{"formula": "indium gallium zinc oxide", "sg": "R3m", "case": "tungsten substitutional on indium (W_In), ordered model, charge +2, 1 unpaired electron, no free-carrier scattering, 1e20 defects/cm³", "xc": "HSE06 (partly with r2SCAN force constants) + T-matrix and Boltzmann transport", "remark": "the same calculation in r2SCAN missed its lab check on dopants that give free carriers; the defect's scattering is probably a little low; leaves out scattering by the defect's spin or reorientation; the change in the bonds probably reaches beyond the atoms calculated; the real, disordered material conducts heat much less well", "mean defect scattering rate of 0.5 THz phonons [ns⁻¹]": 0.030, "mean defect scattering rate of 1 THz phonons [ns⁻¹]": 0.50, "mean defect scattering rate of 1.5 THz phonons [ns⁻¹]": 3.6, "mean defect scattering rate of 2 THz phonons [ns⁻¹]": 36, "mean defect scattering rate of 3 THz phonons [ns⁻¹]": 67, "mean defect scattering rate of 4 THz phonons [ns⁻¹]": 100}
{"formula": "Al(C2H5)F adsorbed on Al-terminated NiAl(100)", "xc": "RPBE//rev-vdW-DF2", "remark": "the same calculation in rev-vdW-DF2 missed its lab check", "formation energy relative to Al(s), CH₄(g), HF(g) and H₂(g) [eV]": -0.89}
{"formula": "reaction Si2H6* → 2 SiH3* on Co/Si-terminated CoSi(100) precovered with 3.2 Me-amd per nm²", "case": "1.56 nm² cell, Me-amd: N,N'-dimethylacetamidinate", "xc": "r2SCAN+rVV10//rev-vdW-DF2", "remark": "the same calculation in rev-vdW-DF2 missed its lab check on clean surfaces' barriers; it may split as it lands; the layer has a lower arrangement that the search missed; the saddle has no imaginary mode on a rigid slab; the slab's lower magnetic state isn't used", "forward barrier Ea,fwd, referenced to the adsorbed reactant [eV]": 0.39}
{"formula": "initial intermediate in aqueous-phase Si–O bond breaking by HF in the SiF₃–OSiH₃ cluster model of SiO₂", "case": "2 further explicit waters, etchant at 1 mol/L, associative path; at this point: adduct", "xc": "B3LYP-D4/C-PCM", "internuclear distance of the scissile Si–O bond to the leaving group [Å]": 1.678}
{"formula": "Si₀.₅Ge₀.₅(100) surface with OH on the dimer Si and H on the dimer Ge, in a zigzag pattern along each row", "case": "band of the O-H stretch of OH bonded to Si (2 modes per cell) at the reacting site before the step O-H* + Hf(NMe2)4 → O-Hf(NMe2)3* + HNMe2, 1.2 nm² cell", "xc": "r2SCAN+rVV10", "remark": "not checked against measurements; one random arrangement of the alloy", "infrared intensity I⊥ (per cell, field perpendicular to the surface plane) [km/mol]": 35}
{"formula": "NiSi", "sg": "Pnma", "case": "As-O pair (As on Si's site and O off-centre on a vacant Ni site), MnP type structure, 96-site supercell, 2.91 Å apart, on lattice sites 2.26 Å apart, sharing no host neighbours, O beside 3 Si", "xc": "RPBE on rescaled r2SCAN geometries", "remark": "not checked against measurements; may include binding to the vacancy beside O", "binding energy (positive for attraction) [eV]": 0.482}
{"formula": "amorphous GeS₂ network", "case": "one triplet O2 molecule, at one cell's lowest site, centred 3.28 Å from the nearest atom of the undisturbed glass, closest contact O to Ge 3.02 Å", "xc": "PBE0-D3(BJ) on r2SCAN+rVV10 geometries", "remark": "not checked against measurements; a learned potential made the glass; the search can miss sites where the gas takes an electron or reacts", "solution energy E_sol (gas-phase reference, negative = bound) [eV]": -0.14}
{"formula": "Si₃N₄/GaN structure with polar interfaces", "case": "N atom (bonded to 1 H at 1.01 Å and 3 Ga at 1.95 to 1.96 Å; bonded to the added H; 6.2 Å into the GaN from the interface at the N face (000-1) of GaN) at interstitial H (charge +1; 5.2 Å into the GaN from the interface at the N face (000-1) of GaN) in a stack", "xc": "r2SCAN ΔSCF on HSE06 geometries", "remark": "atoms' shifts narrowly missed their lab check; one small model of the interface", "defect-induced shift in the N 1s binding energy of the same atom [eV]": 1.27}
{"formula": "Zn₇MgSe₈", "sg": "F-43m", "case": "scandium substitutional on zinc (Sc_Zn), an ordered alloy, on the 4b site with 4 Se neighbours at a mean 2.47 Å", "xc": "r2SCAN with HSE06 band edges + a polaron self-interaction correction", "remark": "less sure for a partly filled d or f shell; the host's gap may be too narrow; this method missed its lab check", "transition level ε(+/0) measured from the VBM [eV]": 2.30, "transition level ε(+/0) measured down from the CBM [eV]": 0.19}
{"formula": "amorphous In-Zn oxide (In:Zn = 5:1)", "case": "O atom (bonded to 3 In; 3.09 Å from the defect) at interstitial H (charge -1; as a hydroxyl; nearest metals Zn at 2.2 Å, In at 2.3 Å, In at 2.6 Å, In at 2.8 Å and In at 3.4 Å)", "xc": "LAK on r2SCAN geometries", "remark": "such values missed their lab check; a learned potential made the glass; it may ionize in a larger cell; metals trap two of the electrons, and in HSE06 such forms are almost never as stable as charge +1", "¹⁷O C_Q [MHz]": 5.34}
{"formula": "gallium nitride", "case": "hydrogen–calcium complex (Hᵢ–Ca_Ga), in its lowest form at each charge", "xc": "HSEsol", "remark": "not checked against measurements", "relaxation volume in charge state 0 [Å3]": 12.5, "slope of the defect formation energy versus biaxial strain in the (001) plane (tensile positive) for charge state 0 [meV/%]": -278, "rate of change of the formation energy with uniaxial-stress tensile strain along [100], q = 0, lowest value over orientations [meV/%]": -99, "strain derivative of the defect formation energy for uniaxial stress along [100] (tensile strain positive), charge state 0, maximum over defect orientations [meV/%]": -90}
{"formula": "3C-SiC", "sg": "F-43m", "case": "C on Si's site next to a vacancy of Si, 3C polytype, charge -1, Cs symmetry, local vibrational mode: the 2nd highest of 3, in a phonon gap", "xc": "r²SCAN", "remark": "its lab check passed, but had no case like this", "harmonic frequency [cm^-1]": 679, "harmonic vibrational wavenumber after ¹²C → ¹³C isotopic substitution of the defect's C [cm^-1]": 675}
{"formula": "the reaction RuHF4* → RuF4* + H* on Al/Ru-terminated RuAl(110)", "xc": "RPBE//rev-vdW-DF2", "forward barrier Ea,fwd, referenced to the adsorbed reactant [eV]": 0.16}
{"formula": "beta-Si3N4", "sg": "P63/m", "case": "B on Si's site next to Mg on Si's site, charge 0, spin 1/2, about C1 symmetry, nucleus: N with 2 Si at 1.63 to 1.66 Å and 1 Mg at 1.95 Å, 2.63 Å from the atom with the most spin", "xc": "r2SCAN on HSE06 geometries", "remark": "in a test radical the isotropic part was over 25% off the all-electron value", "isotropic ¹⁴N hfcc [MHz]": 6.34, "dipolar hyperfine coupling T of ¹⁴N (A∥ = A_iso + 2T) [MHz]": 3.05}
{"formula": "decomposition of surface-bound HCHO to surface-bound HCO and H on Mo(110) with 10.7 coadsorbed O atoms per nm²", "case": "1.12 nm² cell", "xc": "r2SCAN+rVV10//rev-vdW-DF2", "remark": "the same calculation in rev-vdW-DF2 missed its lab check on clean surfaces' barriers; the layer has a lower arrangement that the search missed", "forward barrier Ea,fwd, referenced to the adsorbed reactant [eV]": 0.88, "TS energy shift, covered minus clean surface, gas-referenced [eV]": 0.85}
{"formula": "non-crystalline In–Ga–Zn oxide with [In]:[Ga]:[Zn] = 10:1:1", "case": "Ga atom (bonded to 5 O; 3.50 Å from the defect) at interstitial H (charge -1; as H on metal; nearest metals In at 1.8 Å, Zn at 2.7 Å, In at 2.9 Å, In at 3.3 Å and Ga at 3.3 Å)", "xc": "r²SCAN", "remark": "not checked against measurements; a learned potential made the glass; the structure isn't a minimum in HSE06; usually not the lowest form at this charge; without the cell's charged background, about 0.2 eV higher per unit of positive charge; with the core hole its sign may differ", "Ga 1s XPS binding energy shift (initial-state approximation) referenced to the mean of all Ga sites in the defect-free film [eV]": -0.03, "Ga 1s binding energy shift in the initial-state approximation, relative to the same atom without the defect [eV]": -0.06}
{"formula": "non-crystalline In–Ga–Zn oxide with [In]:[Ga]:[Zn] = 2:3:1", "case": "Ga atom (with a share of the trapped electrons; neighbours O at 1.88, 1.88 and 1.91 Å; nearest metal In at 2.58 Å; 3.11 Å from the defect) at an O vacancy holding one H (charge -1; as H on metal; the missing O was bonded to 3 In; nearest metals In at 1.8 Å, In at 2.3 Å, In at 2.5 Å, Zn at 2.9 Å and Ga at 3.0 Å)", "xc": "r²SCAN", "remark": "such values missed their lab check; a learned potential made the glass; metals trap two of the electrons, and in HSE06 such forms are almost never as stable as charge +1", "NQCC C_Q for Ga-71 [MHz]": -9.2, "asymmetry ηQ of the quadrupole coupling tensor": 0.86}
{"formula": "bixbyite indium oxide", "sg": "Ia-3", "case": "gold substitutional on indium (Au_In), on the In site with 6 O neighbours at a mean 2.19 Å, net spin 1 μB at charge +1 and 0 μB at charge 0, in a metastable form at charge +1", "xc": "HISS", "remark": "one charge is never the lowest (negative U); the host also self-traps holes; such barriers missed their lab check, and real ones can be far lower", "classical barrier to hole trapping by the defect in charge state 0, from configuration-coordinate curves [eV]": 0.04, "activation barrier for capture of a hole at charge 0, Marcus model [eV]": 0.01}
{"formula": "an O vacancy with added N near the interface of amorphous HfO2 on amorphous In3GaZn2O8", "case": "0.5 Å into the amorphous In3GaZn2O8 from interface 1", "xc": "r²SCAN", "remark": "one site in one model; a metastable level in HSE06; the glass itself may hold the carrier; the defect moves or rebonds away from this site; includes a wider rearrangement of the stack; the same calculation in HSE06 missed its lab check", "(+3/+2) charge transition level above the VBM of amorphous In₃GaZn₂O₈ [eV]": 0.89}
{"formula": "H₂F₃⁻-induced splitting of the Si–N bond of the water-solvated silicon nitride cluster Si(NH₂)F₂-N(SiH₃)₂", "case": "3 further explicit waters, etchant at 1 mol/L, associative path", "xc": "PBE0-D3(BJ)/SMD//B3LYP-D4", "remark": "this method missed its lab check; in ωB97M-V/SMD it lies below a neighboring minimum, so is no barrier from that side", "ΔG(separated reactants → TS2) at 25 °C with 2 H transfers in TS2 [kJ mol⁻¹]": -3.6}
{"formula": "clean Cu(111) surface", "case": "C atom (in C5H5; bonded to H and 2 C, and to Cu of the surface; one of 5 alike) of reacted LaCp3 (split into C10H10La (on Cu) and C5H5 (on Cu)), coverage 1.14 per nm²", "xc": "RPBE ΔSCF on r2SCAN+rVV10 geometries", "remark": "not checked against measurements; other products may be lower", "core-level C 1s binding-energy shift (relative to C bonded to H, 2 C and La in gaseous LaCp3, after adding the adsorbate-free surface's work function) [eV]": -0.66}
{"formula": "α-Al2O3", "sg": "R-3c", "case": "Ca on Al's site next to Ge on Al's site, charge -1, spin 1/2, about C3 symmetry, nucleus: Al with 6 O at 1.82 to 1.99 Å, 2.83 Å from the atom with the most spin, mean of 3 alike", "xc": "DD-PBE0 on HSE06 geometries", "remark": "this charge is never the stable one", "²⁷Al CQ [MHz]": 3.63, "spin density integrated over the atom's Voronoi cell [electrons]": -0.001}
{"formula": "amorphous form of Ga₂O₃", "case": "Ga atom (neighbours O at 1.83, 1.87, 1.87 and 1.88 Å; nearest metal Ga at 2.97 Å; 4.08 Å from the defect) at an O vacancy with one H 3.4 Å away (charge 0; as H on metal; the missing O was bonded to 3 Ga; the metals nearest to the vacant site are Ga at 2.2 Å, Ga at 2.4 Å, Ga at 2.6 Å, Ga at 3.1 Å and Ga at 3.3 Å)", "xc": "r²SCAN", "remark": "not checked against measurements; a learned potential made the glass; this method's Ga and In couplings were 30 to 70% too small in two measured radicals; the isotropic part lacks core polarization; this form is never the stable one in HSE06", "⁶⁹Ga isotropic hyperfine coupling constant [MHz]": 41.4, "principal hyperfine parameter Aii(⁶⁹Ga), smallest by absolute value [MHz]": 38.8, "intermediate-magnitude ⁶⁹Ga A-tensor principal component [MHz]": 39.1, "gallium-69 principal hyperfine parameter A of largest magnitude [MHz]": 46.2}
{"formula": "gallium phosphide", "case": "hafnium substitutional on gallium (Hf_Ga), charge -1, spin 1, about C3v symmetry, nucleus: P with 3 Ga at 2.34 Å and 1 Hf at 2.48 Å, 2.48 Å from the atom with the most spin, mean of 3 alike", "xc": "DD-PBE0 on HSE06 geometries", "spin density integrated over the atom's Voronoi cell [electrons]": 0.078}